We ran DFT-r2SCAN on Co2Pd6B (Fm-3m) and found that its mass density is 10.19 g cm⁻³, its formation energy with respect to competing phases is 79 meV atom⁻¹, its atomisation energy per atom is 4.55 eV/atom and its density of states at the Fermi level is 0.17 per eV per atom.